Task: estimate the HSE06 on r2SCAN geometries result for BP (F-43m) with 3.12% of the P atoms replaced by O (1.3×10²¹ cm⁻³) (ordered neutral dopants, r2SCAN lattice parameters of the pristine host, site symmetry 3m, spin-orbit coupling neglected) (remark: not checked against measurements).
Answer: shift on doping of the lowest level into which the valence band edge splits (majority spin) -0.223 eV, spectral weight of the lowest level into which the valence band edge splits (majority spin) 21 %, shift on doping of the second-lowest level into which the valence band edge splits (majority spin) -0.126 eV, spectral weight of the second-lowest level into which the valence band edge splits (majority spin) 63 %, shift on doping of the third-lowest level into which the valence band edge splits (majority spin) 0.493 eV and spectral weight of the third-lowest level into which the valence band edge splits (majority spin) 10 %

Task: estimate the HSE06 result for the Ge-vacancy pair (Ge_{La}–V_{La}) in hexagonal lanthanum oxide (charge -1, spin 1/2, about C1 symmetry, nucleus: O with 1 Ge at 1.76 Å and 3 La at 2.56 to 2.95 Å, 2.66 Å from the atom with the most spin) (remark: this charge is never the stable one).
Answer: principal ¹⁷O hyperfine value (smallest in size) -3.75 MHz, principal ¹⁷O hyperfine value (middle in size) -3.87 MHz, principal ¹⁷O hyperfine value (largest in size) -45.9 MHz and core-polarization part of the isotropic ¹⁷O hyperfine coupling 11.9 MHz

Task: estimate the DD-r2SCAN result for the Ge-vacancy pair (Ge_{Al}–V_{O}) in α-alumina (total magnetic moment 0 μB for q = -1 and 1 μB for q = -2) (remark: a lower electronic state was found; such values missed their lab check).
Answer: vertical emission energy if radiative (electron capture at charge -1) 0.36 eV, vertical photoionization energy (electron release from charge -2) 4.21 eV, vertical emission energy if radiative (hole capture at charge -2) 5.94 eV and vertical photoionization energy (hole release from charge -1) 9.79 eV

Task: estimate the LDA result for polar orthorhombic (Pca21) HfO2 with Ce on 12.5% of the cation sites ((111) film at -2% biaxial strain, one quasi-random Hf28Ce4O64 cell, uniform polarization reversal with the polar and spacer layers swapping roles) (remark: not checked against measurements).
Answer: switching barrier 34.7 meV per formula unit, energy of the reversed state relative to the start, with the dopants left in place 7.6 meV per formula unit and spontaneous polarization (half the charge switched along c) 52.0 μC/cm²

Task: estimate the r2SCAN result for an O atom (bonded to 1 Ga and 3 Zn; to 1 Ga and 2 Zn without the defect; 2.70 Å from the defect) at interstitial H (charge -1; as H on metal; nearest metals Zn at 1.7 Å, Zn at 2.0 Å, Zn at 2.4 Å, Zn at 2.5 Å and Zn at 2.9 Å) in amorphous gallium zinc oxide with an atomic Ga:Zn ratio of 1:5 (remark: such values missed their lab check; a learned potential made the glass; usually not the lowest form at this charge).
Answer: quadrupole coupling C_Q of ¹⁷O 3.26 MHz and field-gradient asymmetry η 0.88

Q: What does PBE0-D3(BJ)/SMD//B3LYP-D4 give for the Si–C cleavage reaction Si(OSiH₃)(OH)₂–CH₃ + OH⁻ + N(CH₃)₄⁺ in water (cluster model of low-κ OSG) (3 additional explicit water molecules, 1 M preassociated etchant, associative pathway) (remark: this method missed its lab check; the change with temperature is unreliable; B3LYP-D4 and ωB97M-V disagree, so the saddle may be misplaced)?
A: The log10 of the Eyring rate per bond in s⁻¹ (80 °C, 1 mol/L of preassociated etchant) is -7.3.

Task: estimate the collision theory for hard spheres 5 Å across result for the gas-phase insertion RuF5 + SiCl2 → Ru(SiCl2F)F4 (remark: not checked against measurements; no saddle was found, and the real rate may be far lower; may be far slower at low pressure).
Answer: log10 of an upper bound on the rate constant in cm³ molecule⁻¹ s⁻¹ (100 °C, high-pressure limit) -9.6, log10 of an upper bound on the rate constant in cm³ molecule⁻¹ s⁻¹ (200 °C, high-pressure limit) -9.5, log10 of an upper bound on the rate constant in cm³ molecule⁻¹ s⁻¹ (300 °C, high-pressure limit) -9.5 and log10 of an upper bound on the rate constant in cm³ molecule⁻¹ s⁻¹ (400 °C, high-pressure limit) -9.4

Task: estimate the RPBE//r2SCAN+rVV10 result for the reaction H(surface) + 1/2 I2(g) → I(surface) + 1/2 H2(g) on H-capped 4H-SiC(000-1) with 3.1 H per nm² swapped for I (one H on every top C before exchange) (0.98 nm² supercell) (remark: r2SCAN+rVV10 missed its lab check on metals; on the hexagonally stacked one of this polytype's two terraces).
Answer: mean reaction energy (from zero up to this coverage) 0.69 eV

Task: estimate the binary-encounter-Bethe (BEB) theory on G0W0 levels//ωB97X-D3(BJ) result for gaseous SiF(NMe2)3 (name: tris(dimethylamino)fluorosilane) (remark: not checked against measurements).
Answer: total electron-impact ionization cross section at 10 eV 0.570 Å², total electron-impact ionization cross section at 12 eV 1.48 Å², total electron-impact ionization cross section at 15 eV 3.73 Å², total electron-impact ionization cross section at 20 eV 9.92 Å², total electron-impact ionization cross section at 30 eV 19.4 Å² and total electron-impact ionization cross section at 50 eV 27.4 Å²

Q: What does PBEsol ΔSCF on r2SCAN+rVV10 geometries give for a C atom (in C2H3O2; bonded to 2 O and C) of the adsorbed product of the step OH* + AcOH → OAc* + H2O on hydroxylated bixbyite In₂O₃(111) surface with 3.4 bridging OH groups per nm² (coverage = 0.56/nm2) (remark: the product may have lower forms; less sure, as electrons probably drifted into a level that the hole pulls down)?
A: The core-level C 1s binding energy (from the vacuum level of the adsorbate-free surface, calibrated to one measured line) is 292.84 eV.

Q: What does ωB97X-D3(BJ) give for the reactant complex of the gas-phase insertion Ta(CH3)3Cl2 + GeH2 → Ta(GeH2CH3)(CH3)2Cl2 (singlet)?
A: The Cl-Ge Mayer bond order (additional bond between the two reactants) is 0.75 and the total Hirshfeld charge on the first reactant's atoms is -0.12 e.

Task: estimate the harmonic transition-state theory on RPBE//rev-vdW-DF2 result for the splitting of Al(CH₃)₃* into Al(CH₃)₂* and CH₃* on the aluminum-terminated (100) face of RuAl already carrying 14.9 adsorbed fluorine atoms per square nanometer (supercell area of 1.07 nm²) (remark: the surface itself rearranges; any barrier to entering the layer is left out).
Answer: log10 of the reaction probability per collision from the gas (300 °C, if the layer doesn't block it) -14.9

Task: estimate the PBEsol result for oxygen-deficient ferroelectric o-phase HfO₂ (Pca2_1), uncompensated, O-site vacancy fraction 3.12% ((111) film, 0% biaxial strain, Hf₃₂O₆₂ supercell, uniform polarization reversal via the tetragonal phase) (remark: not checked against measurements).
Answer: switching barrier 78.2 meV per formula unit, energy of the reversed state relative to the start, with the dopants left in place 0.0 meV per formula unit and spontaneous polarization (half the charge switched along c) 55.8 μC/cm²

Q: What does B2GP-PLYP-D3(BJ)//ωB97X-D3(BJ) give for the gas-phase dissociative electron attachment e⁻ + WCl4(OiPr)2 → WCl4(OiPr) + OiPr⁻ (remark: not checked against measurements)?
A: The thermochemical threshold energy at 0 K is 1.57 eV.

Task: estimate the rev-vdW-DF2 result for splitting of chemisorbed SiBrI₃ into adsorbed SiI₃ and a bromine adatom on Si-terminated Mo₅Si₃(110).
Answer: Br-Si distance in the transition state (breaking bond) 2.89 Å, magnitude of the transition state's imaginary frequency (rigid slab) 54 cm-1, net Bader charge on the adsorbate in the transition state -0.79 e and zero-point correction to the forward barrier -0.02 eV

Q: What does HSE06-D3(BJ)//r2SCAN+rVV10 give for the ligand transfer F* + BBr3 → Br* + BFBr2, which hands Br to a top Hf atom (originally bonded to 6 F) on amorphous-phase HfF₄ (1.39 nm² supercell) (remark: not checked against measurements; one site of one small amorphous model)?
A: The energy of the most strongly bound state found (relative to the separated reactants) is -1.01 eV and the reaction energy (from the most strongly bound state found to the separated products) is 0.47 eV.